We ran DFT-HSE06 on Li10Ga2SeS7 (Pm) (two widely spaced dopants) and found that its shortest Se···Se pair distance d_min is 6.290 Å. When TaNb2Ru5 (Pbam) is calculated with DFT-PBEsol, the Debye temperature from elastic constants is 384.2 K.